Compound & Symmetry & Functional & Calculated minimum direct energy gap [eV] & Calculated electronic band gap E$_{g}$ with SOC included [eV] \\
\hline
tetragonal Hf$_{3}$SiO$_{8}$ & I-42m, #121 & r2SCAN & 5.33 & 5.14 \\